Q: What does r²SCAN+rVV10 give for MgCrSb [P4/nmm]?
A: The mass per unit volume is 5.26 g/cm³, the E_compound − E_competing phases is 30 meV per atom, the cohesive energy is 3.06 eV per atom and the density of states at the Fermi level is 0.08 per eV per atom.

Q: What does r²SCAN+D4 give for Ti3VS4 [P-3m1]?
A: The ΔE_f is -1.53 eV per atom.

Task: estimate the DFT-HSE06 result for Bi2O2S [Pnnm].
Answer: calculated minimum direct band gap 1.94 eV

Task: estimate the DFT-r2SCAN result for CsPd3Tl5 [P6/mmm].
Answer: magnetic moment 0.00 μB per atom

Task: estimate the r²SCAN+U+rVV10 result for Tl4Mg2FeCl11 [Amm2].
Answer: E_compound − E_competing phases 54 meV per atom

Q: What does r²SCAN+U give for Mg2CoMnO4 [P2]?
A: The calculated electronic band gap is 2.35 eV.

Q: What does r²SCAN+rVV10 give for Rb3FeSe2I2 [I-4m2]?
A: The ΔE_f is -1.25 eV per atom.

Task: estimate the DFT-HSE06 result for TeSeO3 [Pnma].
Answer: calculated electronic band gap 1.62 eV

Q: What does DFT-r2SCAN give for CeTh3O8 [I4/mmm]?
A: The calculated minimum direct band gap is 2.18 eV.

Q: What does DFT-r2SCAN give for Pm2O3 [C2/m]?
A: The ΔE_f is -3.69 eV per atom.

Q: What does r²SCAN+U give for Sr2FeRuO6 [C2/m]?
A: The largest atomic magnetic moment is 3.92 Bohr magnetons, the volume magnetization μ_0M is 0.00 T and the min(E_non-FM) − E_FM is -66 meV per magnetic atom.

Q: What does r²SCAN+rVV10 give for WTeBr4 [I4]?
A: The volume is 32.8 Å^3/atom.

Task: estimate the DFT-HSE06 result for Rb2LiLaBi2 [P-4m2].
Answer: calculated electronic band gap 1.43 eV

Task: estimate the DFT-r2SCAN result for hexagonal ZrP [P63/mmc].
Answer: incompressibility 142 GPa

Q: What does DFT-r2SCAN give for Fe2Co2Ir3Pd [R3m]?
A: The ΔE_f is 0.00 eV per atom.

Q: What does DFT-r2SCAN give for Rb2AgF4 [I4/mmm]?
A: The magnetic moment is 0.14 μB per atom.